First-principles data

| Crystal | Case | Functional | Remark | Result |
|---|---|---|---|---|
| the reaction CH2NC* → CH2* + CN* on Ni/Si-terminated NiSi(010) (axes b < a < c) | - | RPBE//rev-vdW-DF2 | - | energy barrier for the surface reaction from the adsorbed initial state 1.14 eV |
| HN(CH₃)₂* → N(CH₃)₂* + H* on W(110) | - | RPBE//rev-vdW-DF2 | - | energy barrier for the surface reaction from the adsorbed initial state 0.89 eV; transition-state energy relative to the gas-phase reactant 0.32 eV |
| scission of CH₃CH₂NHCH₃* into CH₃CHNHCH₃* and H* on the (100) face of the δ phase of Ni₂Si terminated by Ni (axes b < a < c) | - | optB88-vdW//rev-vdW-DF2 | the same calculation in rev-vdW-DF2 missed its lab check | energy barrier for the surface reaction from the adsorbed initial state 1.22 eV; transition-state energy relative to the gas-phase reactant -0.38 eV |
| the reaction tmm* → CH2C(CH)CH2* + H* on Si-terminated tetragonal MoSi2(112) | tmm: trimethylenemethane | r²SCAN+rVV10//rev-vdW-DF2 | the same calculation in rev-vdW-DF2 missed its lab check | energy barrier for the surface reaction from the adsorbed initial state 1.25 eV |
| the reaction Ta((CH3)3CN)(NH3)* → Ta((CH3)3CNH)(NH2)* on N-terminated ε-TaN(10-11) | - | optB88-vdW//rev-vdW-DF2 | the same calculation in rev-vdW-DF2 missed its lab check; a much lower path may exist | energy barrier for the surface reaction from the adsorbed initial state 1.31 eV |
| H atom transfer from adsorbed CHNH₂ to the Al-terminated Al₃Ta(110) surface, leaving CHNH* | - | RPBE//rev-vdW-DF2 | - | energy barrier for the surface reaction from the adsorbed initial state 1.45 eV |
| reaction Ti(N(CH3)2)2(Cp)* → Ti(N(CH3)2)2* + (Cp)* on Si-terminated C54-TiSi2(111) | - | r²SCAN+rVV10//rev-vdW-DF2 | the same calculation in rev-vdW-DF2 missed its lab check; the barrier may be too low, as DFT didn't follow the whole path; DFT didn't follow the whole path | energy barrier for the surface reaction from the adsorbed initial state 1.40 eV |
| the reaction chain-C6* → CCCC* + C2* on Al-terminated RuAl(100) | chain-C6: a chain of bare carbon atoms | rev-vdW-DF2 | this method missed its lab check | energy barrier for the surface reaction from the adsorbed initial state 1.33 eV |
| reaction SiHI* → SiH* + I* on Si-terminated ZrSi2(021) (axes c < a < b) | - | r²SCAN+rVV10//rev-vdW-DF2 | the same calculation in rev-vdW-DF2 missed its lab check | energy barrier for the surface reaction from the adsorbed initial state 0.21 eV |
| CH₃C(C)O* → CH₃CC* + O* on Cu(111) | - | RPBE//rev-vdW-DF2 | - | energy barrier for the surface reaction from the adsorbed initial state 1.39 eV |
| reaction Ir(hfac)* → Ir(CF3C(O)CC(CF3)O)* + H* on Ir(211) | hfac: hexafluoroacetylacetonate | RPBE//rev-vdW-DF2 | - | energy barrier for the surface reaction from the adsorbed initial state 0.73 eV |
| transfer of one nitrogen atom from adsorbed MoONCl₃ to the Mo/N-terminated β-Mo₂N(001) surface to leave adsorbed MoOCl₃ | - | rev-vdW-DF2 | this method missed its lab check; the saddle has no imaginary mode on a rigid slab; the program warned about an electronic state | energy barrier for the surface reaction from the adsorbed initial state 1.63 eV |
| the reaction AlFI2* → AlI2* + F* on Al/Rh-terminated RhAl(110) | - | r²SCAN+rVV10//rev-vdW-DF2 | the same calculation in rev-vdW-DF2 missed its lab check; a bond is so stretched that an adsorbate may be little more than its pieces; only an estimate, as no saddle converged | energy barrier for the surface reaction from the adsorbed initial state 1.49 eV |
| reaction Al(CH3CH(CH3)O)(N(CH3)2)2* → Al(N(CH3)2)2* + CH3CH(CH3)O* on Al-terminated Al3Ti(110) | - | r²SCAN+rVV10//rev-vdW-DF2 | the same calculation in rev-vdW-DF2 missed its lab check | energy barrier for the surface reaction from the adsorbed initial state 0.79 eV; transition-state energy relative to the gas-phase reactant -2.44 eV |
| the reaction Ir(acac)* → Ir* + acac* on Al/Ir-terminated IrAl(110) | acac: acetylacetonate | RPBE//rev-vdW-DF2 | the saddle is mainly another motion than the bond's breaking | energy barrier for the surface reaction from the adsorbed initial state 1.00 eV |
| dissociation of adsorbed AlFI₂ into adsorbed AlFI and I on the Al/Co-terminated CoAl(110) surface | - | RPBE//rev-vdW-DF2 | an adsorbate has partly split | energy barrier for the surface reaction from the adsorbed initial state 0.14 eV |
| reaction Ru(C2H5)Cp(CO)2* → RuCp(CO)2* + C2H5* on Ru(10-11) | - | r²SCAN+rVV10//rev-vdW-DF2 | the same calculation in rev-vdW-DF2 missed its lab check; further bonds break past the saddle | energy barrier for the surface reaction from the adsorbed initial state 0.75 eV; transition-state energy relative to the gas-phase reactant -3.15 eV |
| dissociation of adsorbed CH₃C(CH₃)NH into adsorbed CH₃C(CH₃)N and H on the Co/Si-terminated CoSi(100) surface | - | r²SCAN+rVV10//rev-vdW-DF2 | the same calculation in rev-vdW-DF2 missed its lab check; the slab's lower magnetic state isn't used | energy barrier for the surface reaction from the adsorbed initial state 1.19 eV; transition-state energy relative to the gas-phase reactant -0.77 eV |
| CHCHCCHCH* → CHCHCCHC* + H* on Ni(111) | - | r²SCAN+rVV10//rev-vdW-DF2 | the same calculation in rev-vdW-DF2 missed its lab check | energy barrier for the surface reaction from the adsorbed initial state 0.75 eV |
| N₂* → 2 N* on NH-precovered Rh(111) (4.0 NH/nm²) | 1.01 nm² cell | r²SCAN+rVV10//rev-vdW-DF2 | the same calculation in rev-vdW-DF2 missed its lab check on clean surfaces' barriers; the slab's lower magnetic state isn't used | energy barrier for the surface reaction from the adsorbed initial state 2.45 eV; E_a of the reverse step, with the products adsorbed apart as the reference 2.75 eV; transition-state energy relative to the gas-phase reactant 1.76 eV; transition-state destabilization relative to the clean surface, both energies referenced to the gas (positive = less stable) 0.31 eV |
| H atom transfer from adsorbed SiH₂Br to the Si-terminated NbSi₂(101̄2) surface, leaving SiHBr* | - | optB88-vdW//rev-vdW-DF2 | the same calculation in rev-vdW-DF2 missed its lab check; further bonds break past the saddle | energy barrier for the surface reaction from the adsorbed initial state 0.06 eV |
| PO(a) → O(a) + P(a) dissociation step on the Al-terminated (001) facet of θ-CuAl₂ | - | r²SCAN+rVV10//rev-vdW-DF2 | the same calculation in rev-vdW-DF2 missed its lab check; the surface itself rearranges | energy barrier for the surface reaction from the adsorbed initial state 0.62 eV |
| reaction Al(Cp)* → Al* + (Cp)* on Al-terminated γ-TiAl(110) | - | optB88-vdW//rev-vdW-DF2 | the same calculation in rev-vdW-DF2 missed its lab check | energy barrier for the surface reaction from the adsorbed initial state 0.98 eV; transition-state energy relative to the gas-phase reactant -0.98 eV |
| elementary step *SiClN(C(CH₃)(NCH(CH₃)₂))(CH(CH₃)₂) → *SiCl + *iPr-amd on the Si termination of CoSi₂(111) | iPr-amd: N,N'-diisopropylacetamidinate | rev-vdW-DF2 | this method missed its lab check | energy barrier for the surface reaction from the adsorbed initial state 1.22 eV |